With DFT (r2SCAN), we obtain for InGa3PSb3 in Amm2, orthorhombic (under biaxial strain of +3% in the (100) plane, other dimensions fixed) an average nearest-neighbor distance ⟨d_NN⟩ of 2.588 Å, a shortest Sb nearest-neighbour distance of 2.659 Å and a longest Sb–neighbour distance in the first coordination sphere of 2.884 Å.

Calculations on HfTaCSi in R3m, rhombohedral with DFT (r2SCAN) yield a lattice parameter a of 3.206 Å, a unit cell dimension c of 19.81 Å, a density ρ of 11.29 g/cm^3 and an average nearest-neighbor distance ⟨d_NN⟩ of 2.342 Å.

With LDA+U, we obtain for Sr2MoCdO6 in Fm-3m, cubic (with the lattice vectors of Sr2UCdO6) a computed minimum direct energy gap of 2.306 eV.

Calculations on BaCrS2 in P4/nmm, tetragonal (biaxial ε_∥ = -3%, (001) plane) with DFT (r2SCAN) yield a net magnetization of 1.0 μB per atom.

Calculations on Sn6CuTe2 in P-62m, hexagonal with DFT (PBEsol) yield a ΔH_f of 0.0 eV atom⁻¹.

With DFT (PBEsol), we obtain for B5P2AsSb2 in R3m, rhombohedral (R3m-type order, 25% pairs of dissimilar atoms) an atomic volume of 14 Å^3/atom.

With DFT (PBEsol), we obtain for Co2NiPd in P21/m a bulk modulus of 219 GPa.

With hybrid DFT (HSE06), we obtain for Pb2Cu2Cr2TeS5 in Pm, monoclinic a computed bandgap energy of 0.8 eV.